Crystal	Space group	System	Method	Remark	Result
ScTiAu2	P4/mmm	-	GGA-PBEsol	-	density of states N(E) averaged over approximately E$_{F}$ ± 0.2 eV 1.086 states/eV per atom; mean Fermi velocity ⟨v$_{F}$⟩ 3.145 10⁵ m/s; spin polarisation near the Fermi level 11.04 %; Hill-averaged shear modulus G$_{H}$ 34.96 GPa; Hill-averaged Young's modulus 96.42 GPa; single-crystal elastic constant C11 152.9 GPa
ScBN2	R3m	-	r²SCAN	-	formation energy from the elements -0.9 eV/atom
Mg$_{4}$Se$_{3}$Te	Cm	uniaxial strain ε = +0.5% along [010]	DFT-LDA	-	volume 28 Å³ per atom
HfWO$_{4}$	Imm2	in the WTiO$_{4}$ lattice	SCAN+rVV10	-	density of states N(E) averaged over approximately E$_{F}$ ± 0.2 eV 0.240 states/eV per atom
AlVO4	Cmcm	on the lattice of ScVO4	r²SCAN	without LO-TO splitting	highest phonon wavenumber at q = 0 (without LO–TO splitting) 941 cm⁻¹
AlB$_{2}$PAs$_{2}$	Imm2	at 5 gigapascals	PET-MAD-S 1.6 (machine-learned potential)	-	mean κ$_{lat}$ (T = 300 K) 115.7 W/(m·K); average lattice thermal conductivity of the isotopically pure crystal at 300 K 116.7 W/(m·K)
Cd₃SSeTe	Imm2	-	HSE	-	calculated E$_{g}$^dir 1.389 eV
TiHfSi$_{2}$O$_{8}$	I$\bar{4}$m2	in the HfSnSi$_{2}$O$_{8}$ lattice	r²SCAN0+SOC	-	calculated E$_{g}$^dir 5.286 eV
CuNCO	Cmcm	-	LDA+U	-	calculated band-gap energy 2.2 eV
CuMgP	F$\bar{4}$3m	-	OFR2	doubtful	m$_{e}$* 0.12 m_0
ZnSc$_{2}$	I4/mmm	-	TPSS	-	formation energy from the elements -0.2 eV/atom
K2Ca2BiAs	P4mm	-	MACE-MPA-0+D3(BJ) (machine-learned potential)	-	lowest ω$_{opt}$(Γ) (< 0 if imaginary) 66.43 cm⁻¹
SnSr$_{6}$GeNF	F$\bar{4}$3m	-	r²SCAN	doubtful: the gap is so narrow that the bands may be inverted	harmonic mean of the directional hole effective masses 0.066 m_0
Sr4TiSnO8	C2/m	-	LDA+U	-	Debye characteristic temperature from elastic data 492.5 K
Pd$_{8}$CuCo	Cmmm	-	r²SCAN+rVV10	-	density of states N(E) averaged over approximately E$_{F}$ ± 0.2 eV 1.062 states/eV per atom; spin polarisation near the Fermi level -41.89 %; maximum atom-resolved spin moment 2.349 Bohr magnetons
MgAlGaSnAs4	I-4	-	GGA-PBEsol	-	B$_{0}$ 60 GPa